DFT results

According to r²SCAN+rVV10, In2B4PSb5 in P3m1 (+0.75% biaxial strain in the (0001) plane) has a N(E) within ~0.4 eV of E_F of 0.312 states/eV per atom and an avg. in-plane stress (+ = tension) of 1.309 GPa.

At the BEEF-vdW level, Sc₆PBi₅ in C2/m, no. 12 shows a N(E) within ~0.4 eV of E_F of 0.276 states/eV per atom.

According to HLE17, Pd₂Cu₇Sn₃ in Imm2, no. 44 has a N(E) within ~0.4 eV of E_F of 0.298 states/eV per atom.

At the rVV10 level, TaWSSe3 in P-3m1 (at 8 GPa) shows a N(E) within ~0.4 eV of E_F of 0.361 states/eV per atom, a G_H of 46.84 GPa, an E_Hill of 121.5 GPa, an elastic constant C11 of 209.8 GPa, an elastic constant C12 of 71.78 GPa and an elastic constant C13 of 45.54 GPa.